First-principles data

We ran HSE06 hybrid DFT on Sr2InBi5 (space group I4/mmm) (initialized in the I4/mmm phase) and found that its density of states within about 0.2 eV of the Fermi level is 0.507 states/eV per atom. We ran optB88-vdW on Ta2Rh2GaAl (space group P-6m2) and found that its density of states within about 0.2 eV of the Fermi level is 0.523 states/eV per atom. We ran r2SCAN meta-GGA on Zn2Ge (space group Fm-3m) and found that its density of states within about 0.2 eV of the Fermi level is 0.177 states/eV per atom and its mean Fermi velocity is 10.44 10⁵ m/s. We ran vdW-DF2 on CsRb2RhO4 (space group I-4m2) and found that its density of states within about 0.2 eV of the Fermi level is 0.568 states/eV per atom, its spin polarisation near the Fermi level is 93.80 % and its largest spin moment on one atom is 0.894 μB. When MnCoNiAu6 (space group Cm) is calculated with r2SCAN+rVV10, the density of states within about 0.2 eV of the Fermi level is 0.477 states/eV per atom, the spin polarisation near the Fermi level is -36.82 % and the largest spin moment on one atom is 4.278 μB. When NbMo2SiN2 (space group P4mm) is calculated with HSE06 hybrid DFT, the density of states within about 0.2 eV of the Fermi level is 0.419 states/eV per atom. When Co5Pd3 (space group R3m) (pressurized to 10 GPa) is calculated with DFT (PBEsol), the density of states within about 0.2 eV of the Fermi level is 1.021 states/eV per atom, the spin polarisation near the Fermi level is -66.11 % and the largest spin moment on one atom is 1.924 μB. We ran DFT-LDA on Ti3ZnIn2 (space group P4/mmm) and found that its density of states within about 0.2 eV of the Fermi level is 0.969 states/eV per atom.